Calculated properties

crystal & space group & system & theory & result \\
\hline
Ge5P6 & C2/m & - & HSE06 hybrid DFT & theoretical electronic band gap 1.59 eV \\
Al3 Mg1 & No. 156 & (101̄0) surface & r2SCAN meta-GGA & surface energy 0.82 J/m² \\